Calculated properties

I-AuBr / PBE+D3(BJ) / formation energy per atom -0.16 eV atom⁻¹; vs experimental value: AuBr (phase not stated): formation enthalpy -14 kJ/mol (298 K)
tetragonal BaPbO3 (I4/mcm), (100) surface, 12.0 Å film / PBE+D3 / ionization potential (IP) 5.99 eV
ordered Sc0.75Al0.25N (P4/mmm, no. 123), neutral O interstitial defect, 32-atom simulation cell, with respect to the elemental phases / r2SCAN meta-GGA (remark: doubtful: it includes the strain energy of another functional's geometry) / E_form -0.86 eV
ZnCuO2, (110) thin film, film thickness ca. 8 Å, Miller indices {110} in the underlying tetragonal lattice, Ge substitution at the outermost Cu positions / r2SCAN meta-GGA / maximum spin magnetic moment on a single atom 0.620 μB
Ba3SrZr4O12 (Pm) / DFT (PBE) / crystal density 5.861 g/cm^3 / mean nearest-neighbour (NN) spacing 2.245 Å / a-axis length 5.965 Å / b 8.409 Å / lattice constant c 5.968 Å / conventional unit-cell parameter β 90.28 degrees
ScCdInO4 (R3m), (11-20) surface, 8.5 Å film / DFT (PBE) / electron affinity (EA) 3.48 eV
Zr3CN (R3c, no. 161), neutral missing C atom, 30-atom simulation cell, with respect to the elemental phases / DFT-LDA (remark: doubtful: it includes the strain energy of another functional's geometry) / E_form 1.72 eV
MgBr2, 2D sheet / HSE06@PBE / ionization potential (IP) 7.60 eV
MnCrTe2 (P-3m1, no. 164), (10-10) surface plane, 7.1 Å slab / DFT (PBEsol) / computed VBM–CBM gap 0.00 eV
Al3In3P5As (P3m1, no. 156), In-site Pb (site 3 of 3), 1 out of 12 / DFT (PBEsol) / a-axis length 4.024 Å / lattice constant c 20.02 Å / average of the 4 shortest interatomic distances from the doping site 2.688 Å / volume change per atom 0.676 %
Heusler MnRh2Ge (Fm-3m) / DFT (PBEsol) / a-axis length 5.995 Å / crystal density 10.28 g/cm^3 / mean nearest-neighbour (NN) spacing 2.596 Å / minimum interatomic distance 2.596 Å; vs experimental value: a = 5.993 Å (L21, 298 K)
CrO3 (Ama2, no. 40), neutral missing O atom (site 2 of 3), calculated in a cell of 32 atoms / r2SCAN+rVV10 / average outward movement of the atoms coordinating the defect site 1.147 Å / largest atomic shift in the host crystal 1.148 Å
Sn2GeC3N8 (Pm, no. 6) / DFT (PBE) / effective mass of electrons 0.23 mₑ
MgZnF4 (Cmmm) / HSE06 hybrid DFT / computed widest band gap in the vicinity of the Fermi level 7.256 eV / computed HOMO-LUMO energy gap ΔEHL 7.256 eV
2H delafossite GaCuO2 / PBEsol+D3(BJ) / computed widest band gap in the vicinity of the Fermi level 0.973 eV / computed HOMO-LUMO energy gap ΔEHL 0.973 eV; vs experimental value: GaCuO2 (phase not stated): optical gap 3.6 eV (direct absorption edge, at F and L points)
Ge7Si5 (P3m1, no. 156) / r2SCAN meta-GGA / a-axis length 3.937 Å / lattice constant c 19.28 Å
Cu4ScY3 (Im-3m, no. 229) / PET-MAD-S 1.6 (machine-learned potential) / bulk elastic modulus 73 GPa
HfO2, (100) thin film, around 9 angstroms thick, outermost hafnium swapped out for zirconium / HSE06 hybrid DFT / computed VBM–CBM gap 4.47 eV
Si3Ge2Sn (Imm2, no. 44), (010) surface plane, hydrogen-terminated film, 4.0 Å thick / PW91 / ionization potential (IP) 4.80 eV
Ga3As2Sb (I-4m2, no. 119), (100) surface plane, 8.4 Å slab / BLYP / ionization potential (IP) 4.34 eV
AgPt (P4/mmm) / rSCAN / ρλ along the c-axis 17.99 10⁻¹⁶ Ω m²
GeSi2C2Sn (P3m1, no. 156) / DFT (PBE) / min. optical phonon freq. at Γ (imag. as negative) 72.92 1/cm
Co (Fd-3m), (001) surface, 7.5 Å film / DFT (PBE) (remark: doubtful: it includes the strain energy of another functional's geometry) / γ_surf 2.77 J/m²; vs experimental value: Co (phase not stated): mean surface energy 2.282 J/m² (high temperature, printed temperature unit doubtful)
Nb4CrN5 (I4/mmm) / r2SCAN meta-GGA (remark: not the ground state) / magnetic moment 0.29 μ_B/atom
SnGe2STe2 (Cm, no. 8) / PBE0@PBE / computed minimum vertical band gap 1.449 eV
PtSn3Se8 (P2/m, no. 10), Sn-site Ga (site 3 of 3), 1 out of 6 / PBE+D3(BJ) / a-axis length 6.639 Å / b 3.835 Å / lattice constant c 10.88 Å / average of the 6 shortest interatomic distances from the doping site 2.636 Å / volume change per atom -3.967 %
ordered Ge0.5Sn0.5O2 (Cmmm, no. 65), Ge-site Sb, 1 out of 4 / r2SCAN meta-GGA (remark: doubtful) / energy of substitution 1.75 eV
Au3AgNa4Te2Se2 (Fmm2, no. 42) / r2SCAN meta-GGA / volume per atom 23.4 Å3/atom
purple plague (Al2Au) (Fm-3m, no. 225), (111) surface plane, 10.4 Å slab / MS2 / workfunction 4.21 eV
ordered Ga0.5Al0.5 (R-3m, no. 166), (10-10) surface plane, 8.4 Å slab / DFT (PBE) / γ_surf 0.59 J/m²
Cs4HFI2 (Cmmm) / PET-MAD-S 1.6+D3(BJ) (machine-learned potential) (remark: doubtful: the cell and its end members may not have kept one structure) / mixing energy relative to Cs2FI and Cs2HI in the P4/mbm structure 2.744 meV/atom
PtRu3O8 (Cmmm, no. 65) / SevenNet-l3i5 (machine-learned potential) / formation energy per atom -0.90 eV atom⁻¹